r²SCAN predicts that a neutral Cu vacancy (site 4 of 4) in ScCu8Sn3 in P3m1 (36-atom cell) has an average outward displacement of the defect's nearest neighbors of -0.028 Å and a largest host-atom relaxation distance of 0.079 Å. r²SCAN predicts that a neutral iron vacancy (V_Fe) in MgFePO5 in P1 (32-atom cell) has an average outward displacement of the defect's nearest neighbors of 0.099 Å and a largest host-atom relaxation distance of 0.967 Å. r²SCAN gives a neutral S vacancy in PdGeS in Pca21 (24-atom cell) an average outward displacement of the defect's nearest neighbors of 0.103 Å and a largest host-atom relaxation distance of 0.327 Å. r²SCAN predicts that a neutral Hf vacancy (next to 8 Ru) in Hf3Ru2Ir in P4/mmm (24-atom cell) has an average outward displacement of the defect's nearest neighbors of 0.042 Å and a largest host-atom relaxation distance of 0.167 Å. r²SCAN gives neutral antisite hafnium on the rhodium sublattice (Hf_Rh) (14-fold site) in HfRh3Ge2 in P6_3/mmc (36-atom cell) an average outward displacement of the defect's nearest neighbors of 0.045 Å and a largest host-atom relaxation distance of 0.108 Å. GGA-PBEsol predicts that neutral antisite yttrium on the iron sublattice (Y_Fe) in YFeB in P4/nmm (24-atom cell) has an average outward displacement of the defect's nearest neighbors of 0.367 Å and a largest host-atom relaxation distance of 0.379 Å. r²SCAN predicts that a neutral copper vacancy (V_Cu) (next to 9 Cu and 3 Mo) in MoCu5 in R-3c (36-atom cell) has an average outward displacement of the defect's nearest neighbors of -0.026 Å and a largest host-atom relaxation distance of 0.164 Å. r²SCAN gives neutral antisite molybdenum on the hafnium sublattice (Mo_Hf) (8-fold site) in Hf5Mo5Ge6 in P321 (32-atom cell) an average outward displacement of the defect's nearest neighbors of -0.052 Å and a largest host-atom relaxation distance of 0.075 Å. HSE gives a neutral potassium vacancy (V_K) (4-fold site) in K6Fe2O5 in Cm (26-atom cell) (remark: doubtful: a label or description may not fit the structure that was computed) an average outward displacement of the defect's nearest neighbors of -0.017 Å. r²SCAN predicts that neutral antisite tantalum on the hafnium sublattice (Ta_Hf) (site 6 of 7) in Hf7TaC6N2 in Cm (48-atom cell) has an average outward displacement of the defect's nearest neighbors of -0.041 Å and a largest host-atom relaxation distance of 0.048 Å. r²SCAN predicts that a neutral bismuth vacancy (V_Bi) (site 1 of 2) in Bi3InTe6 in Cmc2_1 (40-atom cell) has an average outward displacement of the defect's nearest neighbors of -0.190 Å and a largest host-atom relaxation distance of 0.724 Å. r²SCAN gives neutral antisite tungsten on the molybdenum sublattice (W_Mo) (next to 8 Mo) in WMo8 in I4/mmm (27-atom cell) an average outward displacement of the defect's nearest neighbors of 0.001 Å and a largest host-atom relaxation distance of 0.001 Å. HSE predicts that a neutral oxygen vacancy (V_O) (site 7 of 7) in Na2S2O7 (sodium pyrosulphate) in P-1 (44-atom cell) has an average outward displacement of the defect's nearest neighbors of -0.034 Å and a largest host-atom relaxation distance of 0.563 Å. HSE gives a neutral selenium vacancy (V_Se) (site 4 of 4) in Cd5HgSe4Te2 in Cm (36-atom cell) an average outward displacement of the defect's nearest neighbors of -0.014 Å and a largest host-atom relaxation distance of 0.729 Å. r²SCAN predicts that a neutral strontium vacancy (V_Sr) in SrAuAs in P6_3/mmc (24-atom cell) has an average outward displacement of the defect's nearest neighbors of -0.019 Å and a largest host-atom relaxation distance of 0.057 Å. r²SCAN predicts that neutral antisite gold on the bismuth sublattice (Au_Bi) in Au2Ag2SnBi in I4mm (30-atom cell) has an average outward displacement of the defect's nearest neighbors of -0.084 Å and a largest host-atom relaxation distance of 0.209 Å. r²SCAN gives neutral antisite platinum on the magnesium sublattice (Pt_Mg) in Mg2Pt4AlSi3 in P-4m2 (40-atom cell) an average outward displacement of the defect's nearest neighbors of -0.023 Å and a largest host-atom relaxation distance of 0.212 Å. r²SCAN predicts that a neutral rhodium vacancy (V_Rh) (site 3 of 5) in Rh14CuAl in P4/mmm (32-atom cell) has an average outward displacement of the defect's nearest neighbors of -0.026 Å and a largest host-atom relaxation distance of 0.037 Å. r²SCAN predicts that a neutral selenium vacancy (V_Se) in YSeF (yttrium selenide fluoride) in P4/nmm (24-atom cell) (remark: doubtful: the result may have an error that comes from the set-up or the analysis) has an average outward displacement of the defect's nearest neighbors of -0.034 Å. r²SCAN predicts that a neutral In vacancy in Au5InGe in P4/mmm (28-atom cell) has an average outward displacement of the defect's nearest neighbors of -0.078 Å and a largest host-atom relaxation distance of 0.087 Å. r²SCAN predicts that neutral antisite titanium on the zirconium sublattice (Ti_Zr) in HfZr2Ti2N5 in Immm (50-atom cell) has an average outward displacement of the defect's nearest neighbors of -0.055 Å and a largest host-atom relaxation distance of 0.060 Å. r²SCAN gives neutral antisite tin on the tellurium sublattice (Sn_Te) (site 3 of 3) in Sn4GeTe5 in C2/m (30-atom cell) an average outward displacement of the defect's nearest neighbors of -0.140 Å and a largest host-atom relaxation distance of 0.278 Å. r²SCAN gives a neutral Te vacancy (site 5 of 5) in La4BiTe7 in P-4m2 (24-atom cell) an average outward displacement of the defect's nearest neighbors of 0.044 Å and a largest host-atom relaxation distance of 0.142 Å. r²SCAN gives a neutral nitrogen vacancy (V_N) (next to 3 Al, 2 Sc and 1 Y) in YScAl2N4 in C2/m (32-atom cell) an average outward displacement of the defect's nearest neighbors of 0.083 Å and a largest host-atom relaxation distance of 0.238 Å. r²SCAN gives a neutral beryllium vacancy (V_Be) (10-fold site) in Be12W in I4/mmm (52-atom cell) an average outward displacement of the defect's nearest neighbors of -0.029 Å and a largest host-atom relaxation distance of 0.058 Å. GGA-PBEsol gives neutral antisite palladium on the chromium sublattice (Pd_Cr) in CrPd9Cu2 in P4/mmm (48-atom cell) (remark: not the ground state) an average outward displacement of the defect's nearest neighbors of 0.033 Å and a largest host-atom relaxation distance of 0.033 Å. r²SCAN predicts that a neutral Rh-on-In antisite (site 2 of 4) in Y3Rh4In7 in P-1 (28-atom cell) has an average outward displacement of the defect's nearest neighbors of -0.049 Å and a largest host-atom relaxation distance of 0.256 Å. r²SCAN predicts that a neutral Ti-on-Pt antisite (site 1 of 4) in TiPt9Pd2 in P4/mmm (24-atom cell) has an average outward displacement of the defect's nearest neighbors of -0.021 Å and a largest host-atom relaxation distance of 0.046 Å. r²SCAN predicts that neutral antisite magnesium on the indium sublattice (Mg_In) in Ca3Mg3In2 in P-62m (24-atom cell) has an average outward displacement of the defect's nearest neighbors of 0.040 Å and a largest host-atom relaxation distance of 0.143 Å. r²SCAN gives a neutral silicon vacancy (V_Si) (3-fold site) in CaLa2Cu4Si4 in Immm (33-atom cell) an average outward displacement of the defect's nearest neighbors of 0.136 Å and a largest host-atom relaxation distance of 0.208 Å. r²SCAN gives neutral antisite antimony on the phosphorus sublattice (Sb_P) (site 1 of 3) in In4P3Sb in P1 (32-atom cell) an average outward displacement of the defect's nearest neighbors of 0.194 Å and a largest host-atom relaxation distance of 0.201 Å. r²SCAN gives a neutral Cu vacancy in NiCuAl4 in P-3m1 (24-atom cell) an average outward displacement of the defect's nearest neighbors of -0.025 Å and a largest host-atom relaxation distance of 0.051 Å.